Compound	Space group	Theory	Result
YCu2Zn5	Immm	r2SCAN	lightness (L*) 86; a* (CIELAB colour) 3; CIELAB b* 12; C* 12
Ni2Pt3Au	#123	r2SCAN	N_3d(E_F) of Ni in states/(eV·Ni atom) 1.25; N_5d(E_F) of Pt in states/(eV·Pt atom) 0.62; N_5d(E_F) of Au in states/(eV·Au atom) 0.20
Li5Fe5Si7O24	P1	r2SCAN+U shifted to the HSE06 gap	refractive index n at 40° from [100] (λ = 589 nm) 1.63; n(589 nm) at 38° from the b axis 1.64; refractive index at 589 nm approximately along c* 1.69
SrCu2In2	#12	r2SCAN	elastic tensor component C11 70.4 GPa; elastic tensor component C12 35.4 GPa; elastic tensor component C13 37.2 GPa; elastic tensor component C22 78.4 GPa; elastic tensor component C23 39.3 GPa; elastic tensor component C33 105 GPa
Li3CrF6	C2/c	r2SCAN+U	magnetic moment per atom 0.30 μB per atom
Pt7SnSi2	#139	r2SCAN	DOS at the Fermi level (SOC included) 0.33 per eV per atom
BaPdBr5	C2/c	r2SCAN+rVV10	N_5d(E_F) of Ba in states/(eV·Ba atom) 0.001; N_4d(E_F) of Pd in states/(eV·Pd atom) 0.13; N_4p(E_F) of Br in states/(eV·Br atom) 0.045
RuPt5	#123	r2SCAN	calculated band gap 0.00 eV
TlIF4	C2/c	r2SCAN	effective mass of electrons 1.10 m_0
MnNiGe	#189	r2SCAN	number of electrons in occupied 3d states per Mn atom 5.6; manganese 3d band centre (filled states only, Fermi level at zero) -3.12 eV; number of electrons in occupied 3d states per Ni atom 8.9; nickel 3d band centre (filled states only, Fermi level at zero) -2.28 eV; number of electrons in occupied 4s states per Ge atom 1.5; germanium 4s band centre (filled states only, Fermi level at zero) -9.83 eV
NpFe2Si2	#139	r2SCAN	mean Bader charge on neptunium atoms 1.44 e; mean Bader charge on iron atoms -0.11 e; mean Bader charge on silicon atoms -0.61 e
Hf2VSi2	#127	r2SCAN	N_5d(E_F) of Hf in states/(eV·Hf atom) 0.47; N_3d(E_F) of V in states/(eV·V atom) 0.99; N_3p(E_F) of Si in states/(eV·Si atom) 0.061